{"formula": "corundum-type Mg4Nb2O9", "xc": "r²SCAN with the gap of HSE06, with independent particles", "film's extinction coefficient k at 633 nm": 0.00, "film's refractive index n at 633 nm": 2.00}
{"formula": "Pb2YSbO6", "sg": "C2/c", "xc": "r²SCAN with the gap of HSE06, with independent particles", "film's extinction coefficient k at 633 nm": 0.00, "film's refractive index n at 633 nm": 2.28}
{"formula": "rhombohedral CdAlSbSe", "sg": "R3m", "xc": "r²SCAN+rVV10 with the gap of HSE06, with independent particles", "film's extinction coefficient k at 633 nm": 0.09, "film's refractive index n at 633 nm": 3.10}
{"formula": "monoclinic In2Si2O7", "sg": "C2/m", "xc": "r²SCAN with the gap of HSE06, with independent particles", "film's extinction coefficient k at 633 nm": 0.00, "film's refractive index n at 633 nm": 1.75}